Ta3GaB2 (tantalum gallium boride) [P6_3/mmc, hexagonal] by r²SCAN => interband contribution to ε_2 at 3 eV 16, interband contribution to ε_2 at 5 eV 14
intermetallic BaIr2In9 [P6/mmm, hexagonal] by r²SCAN => interband contribution to ε_2 at 0.5 eV 11, interband contribution to ε_2 at 0.75 eV 15, interband contribution to ε_2 at 1 eV 26, interband contribution to ε_2 at 1.25 eV 36, interband contribution to ε_2 at 1.5 eV 51, interband contribution to ε_2 at 2 eV 28
intermetallic BaRhAl6 [P4/mmm, tetragonal] by r²SCAN => interband contribution to ε_2 at 3 eV 14, interband contribution to ε_2 at 5 eV 6.4
MgTa4Se8 [P63/mmc] by r²SCAN => interband contribution to ε_2 at 3 eV 7.1, interband contribution to ε_2 at 5 eV 11
intermetallic WMo [P2_1/m, monoclinic] by r²SCAN => interband contribution to ε_2 at 3 eV 23, interband contribution to ε_2 at 5 eV 28
intermetallic Ni2IrZn [Pmm2, orthorhombic] by r²SCAN => interband contribution to ε_2 at 3 eV 15, interband contribution to ε_2 at 5 eV 6.7
Pt2TaGa [P4/mmm] by r²SCAN => interband contribution to ε_2 at 3 eV 13, interband contribution to ε_2 at 5 eV 11
V2Rh3Zn [P4/mmm] by r²SCAN => interband contribution to ε_2 at 3 eV 20, interband contribution to ε_2 at 5 eV 8.2
intermetallic AgInGa [F-43m, cubic] by r²SCAN => interband contribution to ε_2 at 3 eV 4.4, interband contribution to ε_2 at 5 eV 3.0
intermetallic ZrPdZn2 [F-43m, cubic] by r²SCAN => interband contribution to ε_2 at 0.5 eV 6.2, interband contribution to ε_2 at 0.75 eV 37, interband contribution to ε_2 at 1 eV 41, interband contribution to ε_2 at 1.25 eV 33, interband contribution to ε_2 at 1.5 eV 28, interband contribution to ε_2 at 2 eV 14
intermetallic LaIr3Al2 [P6/mmm, hexagonal] by r²SCAN => interband contribution to ε_2 at 0.5 eV 43, interband contribution to ε_2 at 0.75 eV 45, interband contribution to ε_2 at 1 eV 37, interband contribution to ε_2 at 1.25 eV 33, interband contribution to ε_2 at 1.5 eV 21, interband contribution to ε_2 at 2 eV 13
Fr2ScTe3 [Cmcm] by r2SCAN+rVV10 => interband contribution to ε_2 at 0.5 eV 0.00, interband contribution to ε_2 at 0.75 eV 0.00, interband contribution to ε_2 at 1 eV 0.08, interband contribution to ε_2 at 1.25 eV 0.26, interband contribution to ε_2 at 1.5 eV 0.34, interband contribution to ε_2 at 2 eV 0.74